Simulation summary

crystal; space group; case; method; remark; result
lisitsynite (KBSi2O6); -; +3% [001] uniaxial strain, lateral dimensions fixed; r²SCAN; -; "E(ε) − E(0) 5.335 meV/atom; uniaxial stress (tension positive) 4.667 GPa"
MoWS4; -; isolated sheet, uniaxially strained in-plane by +3%, normal to a shortest lattice vector; SevenNet-0 (machine-learned potential); -; "E(ε) − E(0) 6.692 meV/atom; uniaxial stress (tension positive) 2.455 N/m"
Mg3PAs; Pmm2, orthorhombic; ε_biax = +3% in the (010) plane; GGA-PBEsol; -; "E(ε) − E(0) 12.65 meV/atom; mean biaxial stress (tension positive) 2.854 GPa"
β-germanium tetrabromide; -; ε_biax = +4.5% in the (001) plane; DFT-LDA; -; "E(ε) − E(0) 6.445 meV/atom; mean biaxial stress (tension positive) 0.632 GPa"
Al2PAs; R3m, rhombohedral; (0001) in-plane biaxial strain of +4.5%, no out-of-plane cell relaxation; GFN1-xTB (tight binding); -; "E(ε) − E(0) 39.69 meV/atom; mean biaxial stress (tension positive) 5.889 GPa"
Li2PbSn; P4/mmm; -3% uniaxial strain along [110]; vdW-DF-cx; doubtful; E(ε) − E(0) 2.688 meV/atom
RhRu; R-3m, rhombohedral; ε_biax = -1.5% in the (11-20) plane; r²SCAN; doubtful; E(ε) − E(0) 13.80 meV/atom
NiPd3Ge2Si2; Pm, monoclinic; uniaxial [100] strain of -0.75%; MACE-MPA-0 (machine-learned potential); -; "E(ε) − E(0) 0.354 meV/atom; uniaxial stress (tension positive) -1.008 GPa"
Li2TaNbO6; R3; +1.6% uniaxial strain along [1-100]; PET-OMAD-S (machine-learned potential); -; "E(ε) − E(0) 1.438 meV/atom; uniaxial stress (tension positive) 2.746 GPa"
selenium; P3_121, trigonal; ε_biax = -1.5% in the (0001) plane; PBEsol+D3(BJ); -; "E(ε) − E(0) 2.273 meV/atom; mean biaxial stress (tension positive) -0.865 GPa"
WMoS2Se2; Cm; +1.6% uniaxial strain along [010]; PBE+D3(BJ); -; "E(ε) − E(0) 2.772 meV/atom; uniaxial stress (tension positive) 3.028 GPa"
alpha-pentatantalum trisilicide; -; ε_biax = -1% in the (110) plane; PET-MAD-S 1.6 (machine-learned potential); -; "E(ε) − E(0) 4.177 meV/atom; mean biaxial stress (tension positive) -4.273 GPa"
SnSe; -; sheet, +4.5% biaxial strain in its plane; r²SCAN; doubtful: it relaxed to a cell whose proportions differ from the given one's by over 8%; "E(ε) − E(0) 22.39 meV/atom; mean in-plane stress (σxx + σyy)/2 (negative in compression) 1.517 N/m"
AlGaIr4Be2; R-3m, rhombohedral; (0001) in-plane biaxial strain of +1.6%, no out-of-plane cell relaxation; PET-OMat-S (machine-learned potential); -; "E(ε) − E(0) 10.31 meV/atom; mean biaxial stress (tension positive) 7.871 GPa"
WMoO6; Amm2; +3.38% shear strain between [010] and [001]; vdW-DF-C09; -; "E(ε) − E(0) 2.941 meV/atom; shear component of the stress tensor 1.946 GPa"
SnGeSi10; Cm, monoclinic; shear strain of +0.75% between the [001] and [010] directions; PET-OMat-S (machine-learned potential); -; "E(ε) − E(0) 0.203 meV/atom; shear component of the stress tensor 0.409 GPa"
PZT 50/50; I4mm, tetragonal; ε_biax = -2% in the (100) plane; PET-OMAD-S (machine-learned potential); -; "E(ε) − E(0) 7.020 meV/atom; mean biaxial stress (tension positive) -4.413 GPa"
GaLuO3; P6_3/mmc, hexagonal; ε_biax = +1% in the (0001) plane; TPSS; doubtful; "E(ε) − E(0) 1.491 meV/atom; mean biaxial stress (tension positive) 2.145 GPa"
Zn3HgS2Se2; Cm, monoclinic; uniaxial [100] strain of +1.5%; MACE-MPA-0 (machine-learned potential); -; "E(ε) − E(0) 1.235 meV/atom; uniaxial stress (tension positive) 1.128 GPa"
Al2Cu4Pt; R3m, rhombohedral; +1.6% [0001] uniaxial strain, lateral dimensions fixed; EAM (force field); -; "E(ε) − E(0) 1.762 meV/atom; uniaxial stress (tension positive) 2.531 GPa"
Ti2TaHf3N6; C2/m, monoclinic; ε_biax = -3% in the (001) plane; PET-OMAD-S (machine-learned potential); -; "E(ε) − E(0) 34.37 meV/atom; mean biaxial stress (tension positive) -17.89 GPa"
cuprite (cuprous oxide); -; uniaxial [111] strain of -3%; PET-MAD-S 1.6 (machine-learned potential); -; "E(ε) − E(0) 0.689 meV/atom; uniaxial stress (tension positive) -0.646 GPa"
Nb2BiK3O9; P4mm, tetragonal; ε_biax = +3.6% in the (001) plane; GGA-PBE; doubtful; E(ε) − E(0) 33.26 meV/atom
MoW2GeSi5; Cm, monoclinic; ε_biax = +0.75% in the (001) plane; PET-OMAD-S (machine-learned potential); -; "E(ε) − E(0) 2.149 meV/atom; mean biaxial stress (tension positive) 3.337 GPa"